Compound  System  Method  Remark  E_surf (mean of both faces, relative to the crystal and free H2O at 0 K) [J/m2]  E_ads per H2O on the clean slab (negative if exothermic) [eV]
substrate-free TiO2 film (tetragonal rutile, P42/mnm) with (100) orientation and 6 layers of cations  2×2 in-plane cell, uptake of 8 H2O per face per 54 Å²  PBEsol on r²SCAN+rVV10 geometries  the same calculation in r2SCAN+rVV10 missed its lab check  -1.15  -0.829
free-standing (111) slab of monoclinic (P21/c) ZrO2 with 2 cation layers  4 H2O adsorbed on each surface per 49 Å² cell  one-shot HSE06 on r²SCAN+rVV10 orbitals and geometries  the same calculation in r2SCAN+rVV10 missed its lab check  -0.07  -0.997